Crystal	Space group	Case	Theory	Remark	Result
reaction Mo((CH3)3CN)2(N(CH3)2)2* → Mo(CH3C(CH2)(CH3)N)((CH3)3CN)(N(CH3)2)2* + H* on Mo(110) precovered with 3.4 N(CH3)2 per nm²	-	1.75 nm² cell	RPBE//rev-vdW-DF2	the layer rearranges into a higher form than its reference, and a lower one may exist; it binds differently on the clean surface	coverage-induced shift of the transition-state energy from its clean-surface value, both relative to the gas phase 6.16 eV
ZrCuSiP	P4/nmm, no. 129	-	r²SCAN + Boltzmann transport with electron-phonon scattering	this method missed its lab check on Hall coefficients for a constant mean free path; so anisotropic that a polycrystal's value can lie far from the mean	ordinary RH at 295 K (H ∥ a, low-field limit, negative if electron-like) -8.68 ×10⁻¹⁰ m³/C; ordinary Hall coefficient R0 in the low-field limit (T = 295 K, H ∥ c, negative for electrons) 3.90 ×10⁻¹⁰ m³/C; directionally averaged low-field Hall coefficient R0 at T = 295 K -4.49 ×10⁻¹⁰ m³/C; Hall mobility μH limited by electron-phonon scattering (T = 295 K, from orientationally averaged quantities) 29 cm² V⁻¹ s⁻¹
the reaction CH3C(O)CHCHCHCH* + O* → CH2C(O)CHCHCHCH* + OH* on Ir(211)	-	-	RPBE//rev-vdW-DF2	the barrier may be too low, as DFT didn't follow the whole path	activation energy Ea (reference: reactants adsorbed separately) 1.36 eV
a-In–Ga–Zn–O with cation ratio In:Ga:Zn = 1:1:4	-	Ga atom (bonded to 4 O; 3.73 Å from the defect) at an O vacancy (charge +2; the missing O was bonded to 1 In, 1 Ga and 2 Zn; nearest metals Ga at 2.0 Å, Zn at 2.1 Å, Zn at 2.6 Å, In at 2.7 Å and Zn at 3.2 Å)	r2SCAN meta-GGA	not checked against measurements; a learned potential made the glass; includes a lasting rearrangement of the glass; without the cell's charged background, about 0.2 eV higher per unit of positive charge; with the core hole its sign may differ	initial-state contribution to the Ga 1s binding energy shift from the average over Ga atoms in the defect-free film 0.37 eV; initial-state ΔBE(Ga 1s) vs. the same atom without the defect -0.03 eV
the reaction CH3NH* → CH3N* + H* on Si-terminated IrSi(011) (axes b < a < c)	-	-	harmonic transition-state theory on optB88-vdW//rev-vdW-DF2	the same calculation in rev-vdW-DF2 missed its lab check on barriers	log10(kf/s⁻¹) at 200 °C -3.1; log10(kf/s⁻¹) at 300 °C -0.5; log10(kf/s⁻¹) at 400 °C 1.3; common logarithm of the rate constant of the back reaction in s⁻¹ per site, at 300 °C and unit coverages 8.7
α-cristobalite SiO2(101) with 4.9 F per nm²	-	etch step F2(g) → 2 F (near the surface, with no covalent bond to it), with none of the surface's bonds parted, where F isn't free, but shares its unpaired electron with O, 2.0 Å away (the first reaction of F2 near the Si-O back bond of (*O)SiF3; once the site has reacted with 2 HF), 1.63 nm² cell	r²SCAN+rVV10	its electronic state is in doubt	ZPE correction to the activation energy from the adsorbed state -0.04 eV; zero-point energy correction to the transition-state energy, relative to the separated reactants -0.01 eV
the gas-phase dissociative ionization e⁻ + GeCl2I2 → GeClI2⁺ + Cl + 2 e⁻	-	-	B2GP-PLYP-D3(BJ)//ωB97X-D3(BJ)	not checked against measurements	thermodynamic threshold energy at 0 K 11.33 eV
GaAs:C (F-43m, N_C = 6.9×10²⁰ cm⁻³, 3.12% of As sites)	-	periodic array of neutral dopants, at the undoped r2SCAN lattice, no spin-orbit coupling	TASK on r²SCAN geometries	not checked against measurements	depth of the Fermi level below the VBM (pristine host, same hole density, compensating jellium) 0.235 eV
AlMe2Cl adsorbed on Si0.5Ge0.5(100), with OH on each dimer's Si and H on its Ge, on alternate sides of the row	-	coverage 0.82 per nm², intact	rev-vdW-DF2//r²SCAN+rVV10	not checked against measurements; one random arrangement of the alloy	Ead with ½ E([AlMe2Cl]2) as the gas-phase reference -0.79 eV
single Ru adatom at an A step (with a square microfacet), with Sn in every third site of its edge, of Ru(0001)	-	-	r²SCAN+rVV10	this method missed its lab check on barriers; the adatom is metastable, as it's lower once it enters or rearranges the surface; functionals disagree on its spin; the slab's magnetism may be an artefact; the added element's arrangement is assumed	diffusion barrier for hops on the terrace above the step 0.530 eV; energy barrier for an adatom at the upper step edge to hop down to the lower terrace 0.806 eV; ES barrier for descent by hopping, E_saddle(step) − E_saddle(terrace) 0.505 eV; downhill exchange barrier at the step, from the upper edge 0.410 eV; Ehrlich–Schwoebel barrier for exchange (step-descent saddle energy minus terrace saddle energy) 0.109 eV
unpassivated monoclinic ZrO2(-111) surface	-	reaction Hf(NEtMe)4 → Hf(NEtMe)3* + NEtMe* (dissociative adsorption), 1.33 nm² cell	ωB97M-V//r²SCAN+rVV10	not checked against measurements; a more strongly bound state lies off this path	E_ads before reaction (negative = bound) -3.88 eV
Al(N(CH3)2)(C2H5) adsorbed on Al-terminated Al3Ta(110)	-	-	rev-vdW-DF2	-	shortest Al-Ta distance (adsorbate Al, surface Ta) 2.72 Å; shortest aluminum-aluminum bond from adsorbate to surface 2.81 Å; shortest N-Al distance (adsorbate N, surface Al) 2.01 Å; Al–C bond length in the adsorbate 1.99 Å; r(C–C) within the adsorbate 1.54 Å; Al–N bond length in the adsorbate 1.99 Å
dissociative electron attachment to gas-phase CBrI2 yielding I⁻ and CBrI	-	-	B2GP-PLYP-D3(BJ)//ωB97X-D3(BJ)	not checked against measurements	thermodynamic threshold energy at 0 K -1.00 eV
non-crystalline AlF3	-	reaction Al* + 3 F* + 2 HI(g) → Al vacancy + AlFI2(g) + 2 HF(g) at a top Al atom (originally bonded to 5 F), 1.39 nm² cell	HSE06-D3(BJ)//r²SCAN+rVV10	r2SCAN+rVV10 missed its lab check on which materials etch; one site of one small amorphous model	overall reaction energy per atom removed 4.34 eV
CuAl	C2/m, no. 12	Al_Cu–Cu_i complex, lowest such form found, cell with β = 125°	PBEsol + dilute-defect thermodynamics with r²SCAN vibrations	not checked against measurements	log10 of the equilibrium defect site fraction (per lattice site) at 400 °C, on-stoichiometry -6.3; log10 of the equilibrium defect concentration per lattice site at 400 °C with 0.2 at.% excess Al -5.7; log10 of the equilibrium defect concentration per lattice site at 400 °C with 0.2 at.% excess Cu -6.8
clean α-Al2O3(0001) slab	-	surface O atom (bonded to 3 Al, and to Si of the adsorbate; 0.1 Å above the adsorbate-free surface's top heavy atom; one of 3 alike) beside reacted Si2Cl6 (split into Cl5Si2 (on Al and O) and Cl (on Al)), coverage 0.73 per nm²	r²SCAN on r²SCAN+rVV10 geometries	other products may be lower	O Bader charge (ground state) -1.67 e; net Bader charge of the core-ionized oxygen atom, core-hole charge included -0.98 e; spread of initial-state O 1s binding-energy shifts over like sites (maximum minus minimum) 0.11 eV
reaction Ti(CH3CH(CH3)O)3* → Ti(CH3CH(CH3)O)2* + CH3CH(CH3)O* on Si-terminated C49-TiSi2(021) (axes a < c < b)	-	-	RPBE//rev-vdW-DF2	this method puts whole depositions too far uphill; the surface itself rearranges	ΔE of reaction with adsorbates at infinite separation -0.32 eV
gas-phase reaction e + C5F10O → (CF3)2CFC(O)CF2 + F⁺ + 2e	-	parent molecule: perfluoro(3-methyl-2-butanone)	B2GP-PLYP-D3(BJ)//ωB97X-D3(BJ)	this method's mean absolute error is over its lab check's limit	thermodynamic threshold energy at 0 K 22.14 eV
chain-C6 adsorbed on Al-terminated RuAl(100)	-	chain-C6: a chain of bare carbon atoms	RPBE//rev-vdW-DF2	the same calculation in rev-vdW-DF2 missed its lab check	ΔEf [CH4(g)/H2(g) reference] 12.58 eV
(OH + H)/Ge(100)-(2×1) with one pair on every dimer and all pairs oriented alike along the row	-	band of the antisymmetric Hf-Cl stretch of Cl bonded to Hf (one mode per cell) at the reacting site after the step O-H* + HfCl4 → O-HfCl3* + HCl, 1.3 nm² cell	DFT (PBEsol)	the product may have lower forms	mean bond length ⟨r⟩ of the stretching bonds 2.404 Å
amorphous InGaZnO4 of low density (5.24 g/cm³)	-	Zn atom (bonded to 3 O; to 4 O without the defect; 2.53 Å from the defect) at an O vacancy holding one H (charge -1; as H on metal; the missing O was bonded to 1 In and 2 Zn; nearest metals In at 1.7 Å, Zn at 1.8 Å, Zn at 1.9 Å, Zn at 2.5 Å and Zn at 3.2 Å)	r2SCAN meta-GGA	not checked against measurements; a learned potential made the glass; metals trap two of the electrons, and in HSE06 such forms are almost never as stable as charge +1; without the cell's charged background, about 0.2 eV higher per unit of positive charge; with the core hole its sign may differ	initial-state contribution to the Zn 1s binding energy shift from the average over Zn atoms in the defect-free film 0.62 eV; initial-state ΔBE(Zn 1s) vs. the same atom without the defect 0.73 eV
amorphous Si3N4 with 4.3 NH2 and 4.3 NH per nm²	-	SiCl4 adsorbed, 1.16 nm² cell	r²SCAN+rVV10	includes a surface proton's move; one patch of a glass that a learned potential made; the slab has a lower form	nearest-neighbor distance from the molecule's Si to surface N 1.69 Å; nearest-neighbor distance from the molecule's Cl to surface H 2.23 Å; maximum fractional increase in the molecule's Si-Cl bond length upon adsorption 17 %; net QTAIM (Bader) charge of the adsorbed species -0.09 e
ZrO2:Ce (Pca2₁, Ce on 6.25% of cation sites)	-	(111) film at -3% biaxial strain, one quasi-random Zr30Ce2O64 cell, uniform polarization reversal through the tetragonal structure	DFT (PBEsol)	the same calculation in r2SCAN+rVV10 missed its lab check; real films switch at far lower fields	homogeneous-switching coercive field from the path's steepest slope, forward 11.1 MV/cm; intrinsic coercive field from max. dE/dP along the path, backward switching 8.0 MV/cm
BaCu4As2	R-3m	r2SCAN structure	LAK	-	vF (Fermi-surface average) 5.70 ×10⁵ m/s
Ir(PH3)(g) dissociating to Ir(g) and PH3(g)	-	-	PBE0-D3(BJ)//ωB97X-D3(BJ)	not checked against measurements; includes a large, rough spin-orbit shift	bond dissociation energy (BDE) at 0 K 2.10 eV
monoclinic HfO2	P21/c, no. 14	Sn_Hf center, charge -2, atom: O with 3 Hf at 2.10 to 2.16 Å and 1 Sn at 2.60 Å, 2.6 Å from the defect	HSE06 ΔSCF on r²SCAN geometries	such values missed their lab check	O 1s binding energy shift with respect to the corresponding site in the pristine bulk -1.08 eV; O 1s core-level binding energy shift relative to the average over O sites in the perfect crystal -0.82 eV
Zn on the Ga site at the 180° domain boundary on the (10-10) plane in wurtzite GaN	-	the zigzag inversion boundary IDB*, charge -1, one defect per 99 Å² of wall, wall moving held flat	r²SCAN on r²SCAN+rVV10 geometries	not checked against measurements	domain-wall motion barrier without the defect, for the same wall area 3.418 eV
one In atom on suspended single-layer 1H-MoTe2 with two vertically aligned Te vacancies, one per face	-	-	HSE06+rVV10 on r²SCAN+rVV10 geometries	the same calculation in r2SCAN+rVV10 missed its lab check; the top is a crossing of two electronic states	energy at the penetration transition state, referenced to the free atom -2.28 eV; ΔETS for passing through the sheet (ref. adatom on pristine sheet) -0.83 eV
the gas-phase reaction CH3C(O)OH + Si(OH)3(Si(OH)3) → SiH(OH)3 + Si(OH)3(OC(O)(CH3))	-	second reactant: a molecular model of an oxygen vacancy, which is an Si-Si bond; surface modeled: silica	r²SCAN-D4//ωB97X-D3(BJ)	not checked against measurements	enthalpy of activation at 298 K (singlet pathway, from separated reactants) 87.5 kJ mol⁻¹
bare TiN (100) substrate	-	O atom (bonded to C, and to Ti of the surface) of intact adsorbed acetone, coverage 0.86 per nm²	r²SCAN ΔSCF on r²SCAN+rVV10 geometries	its lab check passed, but had no case like this	O 1s core-electron binding energy (CEBE) from EF on a scale anchored to one measured line 530.47 eV
RhSi	Pnma, no. 62	-	RPBE on rescaled r²SCAN geometries	not checked against measurements	bulk Sharvin conductance per unit area in the [001] direction at room temperature 0.227 ×10¹⁵ S/m²
gaseous SnMe3(NMe2)⁺	-	doublet, cation of: (dimethylamido)trimethyltin	ωB97X-D3(BJ)	-	Sn partial atomic charge (Hirshfeld) 0.63 e; Hirshfeld charge on each CH3 ligand -0.03 e; net charge on the dimethylamino ligand from Hirshfeld population analysis 0.44 e; Hirshfeld spin on Sn 0.02; Hirshfeld spin population per CH3 ligand 0.01; spin population (Hirshfeld) on N(CH3)2 0.96